Calculated properties

According to r2SCAN+U, NpRbCl6 (P-31c) has an energy of formation of -1.9 eV/atom.
According to DFT-r2SCAN, Zn2CuZr (Cmcm) has an energy of formation of -0.3 eV/atom.
According to DFT-r2SCAN, Zr2Co4P3 (P-62m) has an energy of formation of -1.0 eV/atom.
At the DFT-r2SCAN level, Ba5Pt2O11 (C2/c) shows an energy of formation of -2.0 eV/atom.
At the r2SCAN+rVV10 level, Nb2LiCl6 (C2/m) shows an energy of formation of -1.7 eV/atom.
At the DFT-r2SCAN level, ZnNb3N (Cmcm) shows an energy of formation of -0.7 eV/atom.
According to DFT-r2SCAN, ScCuLi2O4 (I-4m2) has an energy of formation of -2.2 eV/atom.
At the DFT-r2SCAN level, Ni2ScGe (P6_3/mmc) shows an energy of formation of -0.6 eV/atom.